At the r²SCAN level, InMg3Ca2 (R-3m, No. 166) shows a λ⟨ω²⟩ (r2SCAN, with any SOC correction) of 97 meV² and a r2SCAN logarithmically averaged phonon energy ħω_log, with the spin-orbit coupling correction if any of 14.2 meV.

At the r2SCAN+U level, Cr2Fe2As2O9 (Pbam, No. 55) shows a ΔE_f of -1.81 eV/atom.